## monoclinic InGaO₃(0 0 1) surface, film thickness 11.8 Å
TPSS results
electron affinity (EA): 5.78 eV

## ScGaO₃(1 0 0) surface (space group #12), film thickness 18.8 Å
LDA results
VBM depth below vacuum: 6.84 eV

## GaInPSb (space group #160)
PBEsol results
V/N: 26.9 A^3/atom

## LiAgTa₂O₆ (space group #146), neutral missing tantalum atom (site 1 of 2), simulation box of 40 atoms
PBEsol results
mean radial displacement of the defect's first coordination shell (positive outward): 0.148 Å
displacement d_max of the most displaced host atom: 0.919 Å

## Al₃InN₄ (space group #221)
r2SCAN+D3(BJ) results
calculated widest gap in the density of states around EF: 2.815 eV
calculated HOMO-LUMO energy gap ΔEHL: 2.815 eV

## VPO₅ (space group #12)
PBE results
calculated widest gap in the density of states around EF: 1.721 eV
calculated HOMO-LUMO energy gap ΔEHL: 1.721 eV

## TiTaRuCo (space group #99)
PBEsol results
density of electronic states g(E) within roughly 0.4 eV on either side of the Fermi level: 0.902 states/eV per atom
spin polarisation near the Fermi level: 2.80 %
Hill-averaged shear modulus GH: 73.36 GPa
Young's modulus (Voigt–Reuss–Hill average): 197.6 GPa
stiffness matrix element C11: 314.9 GPa
stiffness matrix element C12: 154.3 GPa

## alpha-Ti(10-10) surface, film thickness 10.2 Å
PET-OMat-S (machine-learned potential) results
surface formation energy: 1.81 J/m^2
observed: Ti (P63/mmc): mean surface energy 1.7 J/m²